orthorhombic ordered Sr0.5Ca0.5SeS (Pnc2, no. 30) / vdW-DF-cx / formation energy -1.6 eV per atom
rhombohedral discandium carbide (R-3m, no. 166) / PET-OMat-S (machine-learned potential) / formation energy -0.5 eV per atom
cubic CaYIr (F-43m, no. 216) / vdW-DF-cx (remark: doubtful: it includes the strain energy of another functional's geometry) / formation energy -0.4 eV per atom
tetragonal Rb5AuO2Te (P4/mmm, no. 123) / PBEsol+D3(BJ) / formation energy -1.1 eV per atom
cubic ordered NbW0.5Mo0.5 (Fm-3m, no. 225) / HSE06 hybrid DFT (remark: doubtful: it includes the strain energy of another functional's geometry) / formation energy -0.1 eV per atom
SrCd6Zn3Ag (P-6m2) / GGA-PBEsol / formation energy -0.1 eV per atom
tetragonal Ir4Al (I4/m, no. 87) / DFT-LDA (remark: doubtful: it includes the strain energy of another functional's geometry) / formation energy -0.3 eV per atom
Zr2Pd3NiAl2 (P3m1) / HSE06 hybrid DFT (remark: doubtful: it includes the strain energy of another functional's geometry) / formation energy -0.9 eV per atom
Sc3Hf2Ti3N8 (C2/m) / GGA-PBEsol / formation energy -2.0 eV per atom
hexagonal Sc2CS (P6_3/mmc, no. 194) / r2SCAN meta-GGA / formation energy -1.6 eV per atom
C49 hafnium digermanide / BEEF-vdW (remark: doubtful: it includes the strain energy of another functional's geometry) / formation energy -0.4 eV per atom
triclinic CoNiPt2Se8 (P1, no. 1) / PET-OMat-S (machine-learned potential) (remark: doubtful: it includes the strain energy of another functional's geometry) / formation energy -0.3 eV per atom